Simulation summary

We ran DFT-r2SCAN on an O atom (bonded to 4 Zn; to 2 In and 3 Zn without the defect; 3.81 Å from the defect) at an O vacancy (charge +2; the missing O was bonded to 4 In; nearest metals In at 2.1 Å, In at 2.2 Å, In at 2.4 Å, In at 2.8 Å and Zn at 3.0 Å) in amorphous indium zinc oxide with an atomic In:Zn ratio of 1:2 (remark: such values missed their lab check; a learned potential made the glass; includes a lasting rearrangement of the glass; the sign means little, as η is near 1) and found that its C_Q(¹⁷O) is -2.52 MHz and its ηQ is 0.92. We ran DFT-r2SCAN on an O atom (bonded to 2 In and 2 Zn; 2.78 Å from the defect) at interstitial H (charge -1; as H on metal; nearest metals In at 1.8 Å, In at 2.3 Å, In at 2.4 Å, Zn at 2.7 Å and In at 3.4 Å) in amorphous phase of In-Ga-Zn-O with 5:1:3 cation stoichiometry (remark: such values missed their lab check; a learned potential made the glass; usually not the lowest form at this charge; includes a lasting rearrangement of the glass) and found that its C_Q(¹⁷O) is 1.09 MHz and its ηQ is 0.55. When an O atom (bonded to 2 In, 1 Ga and 1 Zn; 3.83 Å from the defect) at an O vacancy holding one H (charge +1; as H on metal; the missing O was bonded to 3 In; nearest metals In at 2.1 Å, In at 2.1 Å, In at 2.1 Å, Ga at 3.5 Å and In at 3.8 Å) in amorphous phase of In-Ga-Zn-O with 3:1:1 cation stoichiometry is calculated with HSE06 on r2SCAN geometries (remark: such values missed their lab check; a learned potential made the glass), the C_Q(¹⁷O) is 2.72 MHz. When an O atom (bonded to 3 In and 1 Zn at 2.02 to 2.20 Å) in amorphous indium zinc oxide with an atomic In:Zn ratio of 1:1 (defect-free, quenched sample 4) is calculated with HSE06 on r2SCAN geometries (remark: such values missed their lab check; a learned potential made the glass), the C_Q(¹⁷O) is -1.48 MHz. We ran r2SCAN with semicore states on an O atom (bonded to 3 In at 2.07 to 2.18 Å) in melt-quenched amorphous InGaZnO4 (quench rate 3 K/ps) (defect-free, quenched sample 2) (remark: such values missed their lab check; a learned potential made the glass) and found that its C_Q(¹⁷O) is 5.25 MHz. When an O atom (bonded to 3 In and 1 Zn; 2.62 Å from the defect) at an O vacancy (charge 0; the missing O was bonded to 3 In and 1 Zn; nearest metals Zn at 1.9 Å, In at 2.0 Å, In at 2.1 Å, In at 2.3 Å and In at 3.7 Å) in amorphous phase of In-Ga-Zn-O with 4:1:1 cation stoichiometry is calculated with DFT-r2SCAN (remark: such values missed their lab check; a learned potential made the glass; it may ionize in a larger cell), the C_Q(¹⁷O) is 4.90 MHz and the ηQ is 0.34. We ran DFT-r2SCAN on an O atom (bonded to 1 In and 2 Ga; 2.68 Å from the defect) at interstitial H (charge -1; as a hydroxyl; nearest metals Ga at 2.4 Å, In at 2.6 Å, Ga at 2.9 Å, Ga at 3.0 Å and Ga at 3.1 Å) in amorphous indium gallium oxide with an atomic In:Ga ratio of 1:1 (remark: such values missed their lab check; a learned potential made the glass; metals trap two of the electrons, and in HSE06 such forms are almost never as stable as charge +1; includes a lasting rearrangement of the glass) and found that its C_Q(¹⁷O) is 5.56 MHz and its ηQ is 0.36. When an O atom (bonded to 3 In; to 3 In and 1 Ga without the defect; 3.63 Å from the defect) at an O vacancy (charge +2; the missing O was bonded to 2 In and 1 Ga; nearest metals In at 2.2 Å, Ga at 2.3 Å, In at 2.6 Å, In at 3.0 Å and Ga at 3.4 Å) in amorphous phase of In-Ga-Zn-O with 3:2:1 cation stoichiometry is calculated with HSE06 on r2SCAN geometries (remark: such values missed their lab check; a learned potential made the glass; the sign means little, as η is near 1), the C_Q(¹⁷O) is 4.68 MHz. When an O atom (bonded to 3 In at 2.03 to 2.13 Å) (the highest in coupling of 3 such) in glassy In2O3 (defect-free, quenched sample 4) is calculated with DFT-r2SCAN (remark: such values missed their lab check; a learned potential made the glass), the C_Q(¹⁷O) is 5.98 MHz and the ηQ is 0.34. When an O atom (bonded to 1 Ga and 2 Zn; 2.96 Å from the defect) at an O vacancy holding one H (charge +1; as H on metal; the missing O was bonded to 1 Ga and 3 Zn; nearest metals Zn at 1.7 Å, Zn at 1.9 Å, Zn at 2.2 Å, Ga at 2.9 Å and Zn at 2.9 Å) in amorphous In-Ga-Zn oxide (In:Ga:Zn = 1:3:6) is calculated with HSE06 on r2SCAN geometries (remark: such values missed their lab check; a learned potential made the glass), the C_Q(¹⁷O) is 5.73 MHz. We ran DFT-r2SCAN on an O atom (bonded to 2 In and 2 Zn; 3.18 Å from the defect) at an O vacancy holding two H (charge 0; as two H on metals; the missing O was bonded to 2 In and 2 Zn; nearest metals Zn at 2.0 Å, In at 2.1 Å, In at 2.2 Å, Zn at 2.5 Å and Zn at 3.4 Å) in amorphous phase of In-Ga-Zn-O with 2:1:1 cation stoichiometry (remark: such values missed their lab check; a learned potential made the glass) and found that its C_Q(¹⁷O) is -3.70 MHz and its ηQ is 0.42. When an O atom (bonded to 1 In and 3 Zn; 3.94 Å from the defect) at an O vacancy (charge +2; the missing O was bonded to 1 In, 1 Ga and 2 Zn; nearest metals Zn at 2.3 Å, In at 2.7 Å, Zn at 2.7 Å, Ga at 2.9 Å and Ga at 3.3 Å) in amorphous In-Ga-Zn oxide (In:Ga:Zn = 3:1:2) is calculated with DFT-r2SCAN (remark: such values missed their lab check; a learned potential made the glass), the C_Q(¹⁷O) is 2.08 MHz and the ηQ is 0.38. When an O atom (bonded to 2 In and 2 Zn; 3.34 Å from the defect) at interstitial H (charge -1; as a hydroxyl; nearest metals Zn at 2.5 Å, In at 2.6 Å, In at 2.7 Å, In at 3.4 Å and In at 3.6 Å) in amorphous phase of In-Ga-Zn-O with 10:1:1 cation stoichiometry is calculated with LAK on r2SCAN geometries (remark: such values missed their lab check; a learned potential made the glass; it may ionize in a larger cell; metals trap two of the electrons, and in HSE06 such forms are almost never as stable as charge +1; includes a lasting rearrangement of the glass), the C_Q(¹⁷O) is 1.93 MHz. We ran HSE06 on r2SCAN geometries on an O atom (bonded to 3 Ga; 1.62 Å from the defect) at interstitial H (charge +1; as a hydroxyl; nearest metals Ga at 2.4 Å, Ga at 2.6 Å, In at 2.6 Å, Ga at 2.8 Å and Ga at 2.9 Å) in amorphous phase of In-Ga-Zn-O with 1:4:1 cation stoichiometry (remark: such values missed their lab check; a learned potential made the glass; includes a lasting rearrangement of the glass) and found that its C_Q(¹⁷O) is 4.35 MHz. We ran DFT-r2SCAN on an O atom (neighbours Ga at 1.89 Å (which has 5 O), Ga at 1.89 Å (4 O), Ga at 2.00 Å (4 O); 3.71 Å from the defect) at an O vacancy holding two H (charge 0; as two H on metals; the missing O was bonded to 2 Ga and 1 Zn; nearest metals Ga at 1.8 Å, Zn at 1.9 Å, Ga at 2.2 Å, Zn at 3.2 Å and Ga at 3.2 Å) in amorphous gallium zinc oxide with an atomic Ga:Zn ratio of 1:1 (remark: such values missed their lab check; a learned potential made the glass) and found that its C_Q(¹⁷O) is 5.01 MHz and its ηQ is 0.32. When an O atom (bonded to 2 In and 1 Ga; 1.49 Å from the defect) at interstitial H (charge -1; as a hydroxyl; nearest metals In at 2.5 Å, In at 2.7 Å, Ga at 2.8 Å, In at 2.8 Å and In at 2.9 Å) in amorphous phase of In-Ga-Zn-O with 2:2:1 cation stoichiometry is calculated with HSE06 on r2SCAN geometries (remark: such values missed their lab check; a learned potential made the glass; metals trap two of the electrons, and in HSE06 such forms are almost never as stable as charge +1), the C_Q(¹⁷O) is 3.40 MHz.